Computed values

* (100) PtBa₃O surface [Pnma, orthorhombic]: r²SCAN+rVV10 workfunction 2.54 eV
* (100) AgCa₂Si surface [C2/m, monoclinic]: DFT (r2SCAN) workfunction 2.62 eV
* (101̄4) TaCaN₂ surface [R3̄m, rhombohedral]: DFT (PBE) workfunction 2.06 eV
* (011̄2) PtIrSi₃ surface [P3̄m1, trigonal]: DFT (r2SCAN) workfunction 4.71 eV
* (001) BiBa₂ surface [I4/mmm, tetragonal]: DFT (PBE) workfunction 1.86 eV
* LiMgPd [P4/nmm], (001) surface: DFT (r2SCAN) workfunction 2.85 eV
* (110) WGe₂ surface [I4/mmm, tetragonal]: r²SCAN+rVV10 workfunction 4.39 eV
* (101̄3) Hf₂S surface [P6₃/mmc, hexagonal]: DFT (r2SCAN) workfunction 3.71 eV
* L10 PtZn [P4/mmm], (110) surface: DFT (PBE) workfunction 4.67 eV
* (101) SnAuBa surface [Pnma, orthorhombic]: DFT (r2SCAN) workfunction 2.18 eV
* (112̄0) GaIn₂Ni₂ surface [P3̄m1, trigonal], spin polarisation off: DFT (r2SCAN) workfunction 4.51 eV
* (130) CrB-type VB surface: DFT (PBE) workfunction 4.63 eV